First-principles data

At the HSEsol level, the neutral V(Se) defect in a sheet of GeAsSe (simulation box of 24 atoms) (remark: doubtful) shows an electron affinity χ of 4.28 eV.